Computed values

LiCaCeCl6 (space group P-31c) by r²SCAN+U shifted to the HSE06 gap -> threshold energy for direct absorption of 1 per micrometer 6.22 eV, calculated onset energy in excess of the band gap Eg 1.40 eV, threshold energy for direct absorption of 10 per micrometer 7.71 eV, absorption coefficient at 589 nm from direct transitions 0.00 per μm, photovoltaic efficiency limit of a 0.5 μm film from direct optical transitions 0.0 %
Pb5ZnGa6S15 (space group Ama2, No. 40) by r²SCAN -> VB1–VB2 splitting 0.00 eV
KSm(SO4)2·H2O (space group P21/c, No. 14) by r²SCAN -> me* 0.63 m0
Na2Cu2US4 (space group C2/m) by r²SCAN -> EFG tensor eigenvalue Vzz for Na 0.53 ×10²¹ V/m², ηQ(Na) 0.46, absolute value of eQV_zz/h at the sodium nucleus 1.34 MHz, highest zero-field quadrupole resonance frequency of the Na nuclei 0.693 MHz, EFG tensor eigenvalue Vzz for Cu 1.10 ×10²¹ V/m², ηQ(Cu) 0.80
Cu3SnSeS3 (space group Cm, No. 8) by r²SCAN -> imaginary part of the interband dielectric function at 0.5 eV 21, imaginary part of the interband dielectric function at 0.75 eV 5.9, imaginary part of the interband dielectric function at 1 eV 2.7, imaginary part of the interband dielectric function at 1.25 eV 1.1, imaginary part of the interband dielectric function at 1.5 eV 1.3, imaginary part of the interband dielectric function at 2 eV 4.3
CsAc(CO3)2 (space group C2/c) by r²SCAN -> C–O nearest-neighbor distance 1.27 Å, Ac–O nearest-neighbor distance 2.53 Å, Cs–O nearest-neighbor distance 3.04 Å
Cu2MnSiSe4 (space group Pmn21) by r²SCAN -> average partial charge on copper by Bader partitioning 0.42 e, average partial charge on manganese by Bader partitioning 1.13 e, average partial charge on silicon by Bader partitioning 2.11 e, average partial charge on selenium by Bader partitioning -1.02 e
MgPd2Bi (space group Fm-3m, No. 225) by r²SCAN (remark: metallic, and in good metals electrons carry most of the heat) -> Pugh's ductility index (B/G) 4.56, longitudinal acoustic velocity 3.64 km s⁻¹, transverse speed of sound 1.50 km s⁻¹, average elastic wave velocity vm 1.70 km s⁻¹, ΘD 192 K, minimum lattice thermal conductivity κ_min 0.53 W m-1 K-1
La5Al4 (space group C2/m, No. 12) by r²SCAN -> compression modulus 43 GPa
Ta6Fe5Ru (space group Cmmm, No. 65) by r²SCAN -> net magnetization 0.48 μ_B/atom
Sr2CuPdO4 (space group P4/mmm, No. 123) by HSE06 -> calculated lowest direct bandgap 1.90 eV
Eu2Fe2Ge2C (space group C2/m, No. 12) by r²SCAN -> E_form -0.38 eV/atom
C8H18N2S (space group P-1, No. 2) by r²SCAN+rVV10 -> me* 9.00 m0
Sr2RhPd3Ge4 (space group P-4m2, No. 115) by r²SCAN -> real permittivity ε′ at 633 nm -9.7, dielectric loss factor ε″ at 633 nm wavelength 13
Cu4Mo5O17 (space group P-1, No. 2) by r²SCAN -> compression modulus 86 GPa
Zr4AuAs (space group P4/mcc, No. 124) by r²SCAN -> imaginary part of the interband dielectric function at 0.5 eV 65, imaginary part of the interband dielectric function at 0.75 eV 64, imaginary part of the interband dielectric function at 1 eV 43, imaginary part of the interband dielectric function at 1.25 eV 32, imaginary part of the interband dielectric function at 1.5 eV 25, imaginary part of the interband dielectric function at 2 eV 24
ScMgAu2Zn2 (space group P-3m1, No. 164) by r²SCAN -> absorption cross section per particle volume (C_abs/V) for a small sphere immersed in water, 400 to 700 nm 22 μm²/μm³, absorption cross section per particle volume (C_abs/V) for a small sphere immersed in water, 700 to 1350 nm 5.3 μm²/μm³
Sr3CoN3 (space group P63/m, No. 176) by r²SCAN -> Co 3d electron count per atom (filled states) 7.2, occupied Co 3d band center relative to the valence band maximum -3.63 eV, N 2p electron count per atom (filled states) 4.6, occupied N 2p band center relative to the valence band maximum -2.46 eV
cesium hexabromotantalate(V) (space group F-43m, No. 216) by r²SCAN+rVV10 shifted to the HSE06 gap -> threshold energy for direct absorption of 10 per micrometer 3.33 eV, absorption coefficient at 589 nm from direct transitions 0.00 per μm, photovoltaic efficiency limit of a 0.5 μm film from direct optical transitions 4.5 %
MgFeGe2 (space group Cmcm) by r²SCAN -> plasma frequency 3.12 eV, rms Fermi velocity ⟨v_F²⟩^(1/2) 4.25 ×10⁵ m/s, figure of merit ρ0λ 23.6 ×10⁻¹⁶ Ω m², ωp,min 2.03 eV, maximum plasma frequency 3.67 eV, product of resistivity and electron mean free path along the most favourable axis 17.5 ×10⁻¹⁶ Ω m²
K2NaLiI4 (space group Imma) by r²SCAN+rVV10 -> V/N 36.0 Å^3/atom
C21H19N3O4 (space group P1, No. 1) by r²SCAN+rVV10 -> shear modulus μ 4.7 GPa, modulus of elasticity 12.7 GPa, Poisson's ratio ν 0.34, mass per unit volume 1.45 g/cc, bulk modulus of elasticity 12.2 GPa, Ranganathan–Ostoja-Starzewski anisotropy index 3.9
SrMgAu11 (space group C2/m, No. 12) by r²SCAN -> ρλ figure of merit along the worst transport axis 20.2 ×10⁻¹⁶ Ω m²
La2AuSn8 (space group P4/mmm, No. 123) by r²SCAN -> real permittivity ε′ at 633 nm -21, dielectric loss factor ε″ at 633 nm wavelength 22
ScCoNi2C (space group P4/mmm, No. 123) by r²SCAN -> real permittivity ε′ at 633 nm 5.4, dielectric loss factor ε″ at 633 nm wavelength 15
InTaVO6 (space group C2/c, No. 15) by r²SCAN+U -> absolute value of eQV_zz/h at the tantalum nucleus 1201 MHz, highest zero-field quadrupole resonance frequency of the Ta nuclei 240 MHz, EFG tensor eigenvalue Vzz for V 5.56 ×10²¹ V/m², ηQ(V) 0.21, absolute value of eQV_zz/h at the vanadium nucleus 6.99 MHz, highest zero-field quadrupole resonance frequency of the V nuclei 1.49 MHz
Fe3PdP2 (space group Pmc21, No. 26) by r²SCAN -> avg. Bader vol. (Fe) 9.9 Å3, avg. Bader vol. (Pd) 14.5 Å3, avg. Bader vol. (P) 13.5 Å3
brown phase BaNd2CuO5 by r²SCAN+U -> opposite-spin valence band edge below the VBM 0.66 eV, width of the fully spin-polarized energy window above the CBM 0.69 eV
C12H8CoN2O6 (space group C2/c, No. 15) by r²SCAN+rVV10 -> Pugh's ductility index (B/G) 2.37, longitudinal acoustic velocity 4.48 km s⁻¹, transverse speed of sound 2.33 km s⁻¹, average elastic wave velocity vm 2.61 km s⁻¹, ΘD 363 K, minimum lattice thermal conductivity κ_min 1.1 W m-1 K-1
CsYGeI6 (space group P312, No. 149) by r²SCAN+rVV10 -> calculated lowest direct bandgap 3.27 eV, calculated E_gap with SO coupling 3.08 eV
Zr4InSnC2 (space group P-6m2, No. 187) by r²SCAN -> stiffness coefficient c11 257 GPa, stiffness coefficient c12 71.7 GPa, stiffness coefficient c13 71.7 GPa, stiffness coefficient c33 243 GPa, stiffness coefficient c44 87.6 GPa
YAgP2Se6 (space group P-31c, No. 163) by r²SCAN+rVV10 -> Ag 4d electron count per atom (filled states) 9.9, occupied Ag 4d band center relative to the valence band maximum -3.02 eV, Y 4d electron count per atom (filled states) 1.8, P 3p electron count per atom (filled states) 3.0, Se 4p electron count per atom (filled states) 4.5, occupied Se 4p band center relative to the valence band maximum -2.52 eV